DFT results

FePtNi [P3m1], (11-20) surface plane, film 4.0 angstroms in thickness by DFT (LDA) → density of states within about 0.2 eV of the Fermi level 1.235 states/eV per atom, spin polarisation near the Fermi level -60.92 %, largest spin moment on one atom 3.046 μB
BiSbBr6, nanosheet by DFT-PBE → electron affinity 4.33 eV
1T-palladium ditelluride, (10-10) surface plane, film 17.6 angstroms in thickness by DFT-PBEsol → work function 4.81 eV
MgZn3O4 [P3m1], neutral Zn vacancy (site 6 of 6), 48-atom cell by vdW-DF (remark: doubtful: the moment doesn't fit the electron count, so bands are partly filled on this k-mesh) → net spin moment of the cell 1.732 μB, largest spin moment on one atom 0.412 μB
SiV2MoO10 [P-4], nanosheet, number of layers: 2 by PBE+D3(BJ) → cleavage energy 0.52 J/m²
beta-tin nitride [P6_3/m], (0001) surface plane, film 8.6 angstroms in thickness by DFT-PBE → electron affinity 5.76 eV
PbSiC2 [P6_3mc], (11-20) surface plane, film 6.8 angstroms in thickness by HSE06@PBE → theoretical smallest direct gap 0.943 eV
InGaNSb [P3m1], (11-20) surface, 3.9 Å film by DFT-PBE → theoretical band gap 1.51 eV
TiGa3 [Pm-3m], (111) surface plane, film 11.4 angstroms in thickness by DFT (LDA) → work function 4.35 eV
PtAu [P-6m2], Cu substituting for Au, 1 in 18 by DFT-PBEsol → substitution energy -0.41 eV
PbSb2O6-type SrSb2O6 [P-31m], (11-20) surface, 5.4 Å film by DFT-PBE → surface energy 0.91 J/m²
hcp aluminum, (11-20) surface plane, film 5.7 angstroms in thickness by DFT-PBE → theoretical band gap 0.00 eV [experiment: bulk Al (Fm-3m): band gap = 0 eV (a metal, no gap)]
Mg3I5Cl [P31m] by rev-vdW-DF2 → shear modulus (Hill average) 9.85 GPa, Young's modulus (Hill average) 24.87 GPa, highest zone-centre vibration of the computed cell 272.6 cm⁻¹, energy of mixing from MgI2 and MgCl2 in the P-3m1 structure 20.49 meV/atom, Poisson's ratio (Hill average) 0.262
ScInO3 [R-3], (0001) surface, 14.3 Å film by HSEsol → theoretical band gap 4.41 eV
GaP (gallium phosphide) [P3m1], germanium at the gallium position (Ge_Ga), site fraction 1/18 by SevenNet-0+D3(BJ) (machine-learned potential) → substitution energy 0.65 eV
Cd2HgTe3 [I-4m2], (100) surface plane, film 9.4 angstroms in thickness by r2SCAN+D4 (remark: doubtful: it includes the strain energy of another functional's geometry) → surface energy 0.29 J/m²